Simulation summary

compound & space group & case & method & remark & result \\
\hline
Y$_{3}$Au$_{2}$Ge$_{4}$(010) & C2/m, no. 12 & 6.6 Å thin film & LDA & - & DOS near E$_{F}$ (about ±0.2 eV) 0.633 states/eV per atom \\
Mn$_{3}$Ga$_{4}$(0001) & R$\bar{3}$m, no. 166 & 19.5 Å thin film & PBEsol & - & DOS near E$_{F}$ (about ±0.2 eV) 0.573 states/eV per atom; spin polarization ratio near the Fermi energy -46.69 %; highest spin moment of any atom 2.700 μB \\
MgRh$_{5}$Zn$_{4}$(110) & P4/mmm, no. 123 & 4.2 Å thin film & BLYP & - & DOS near E$_{F}$ (about ±0.2 eV) 1.477 states/eV per atom \\
HfTi$_{2}$C & Cmmm, no. 65 & - & r2SCAN+SOC & - & DOS near E$_{F}$ (about ±0.2 eV) 0.716 states/eV per atom; mean Fermi speed 3.071 10⁵ m/s \\
Pd5Au & C2/m & (010) surface, 16.6 Å film & HSE06 & doubtful & DOS near E$_{F}$ (about ±0.2 eV) 1.263 states/eV per atom \\
MnIr$_{5}$ & Cmmm, no. 65 & - & r²SCAN & - & DOS near E$_{F}$ (about ±0.2 eV) 0.784 states/eV per atom; spin polarization ratio near the Fermi energy 29.31 %; highest spin moment of any atom 3.228 μB \\
HfFeRhAl(110) & F$\bar{4}$3m, no. 216 & 4.3 Å thin film & r²SCAN & - & DOS near E$_{F}$ (about ±0.2 eV) 0.691 states/eV per atom; spin polarization ratio near the Fermi energy -45.66 %; highest spin moment of any atom 2.262 μB \\
Sc$_{4}$Co$_{2}$Cu(0001) & R$\bar{3}$m, no. 166 & 21.1 Å thin film & PBEsol & - & DOS near E$_{F}$ (about ±0.2 eV) 0.761 states/eV per atom \\